F$_{2}$HgTl$_{2}$ (space group No. 139) | WC | calculated band gap E$_{g}$ 0.93 eV
ordered MoTe$_{0.25}$S$_{0.25}$Se$_{1.5}$ (space group No. 8) | GFN1-xTB (tight binding) (remark: doubtful: it relaxed to a cell whose proportions differ from the given one's by over 8%) | V/N 19.8 Å^3/atom
YCdCsF$_{6}$ (space group #149) | GGA-PBEsol (remark: without LO-TO splitting) | highest Γ-point phonon frequency 445 1/cm
Hf$_{2}$InN (space group No. 160) | WC | electronic density of states near the Fermi level (within about 0.2 eV) 0.384 states/eV per atom | average Fermi velocity 4.532 10⁵ m/s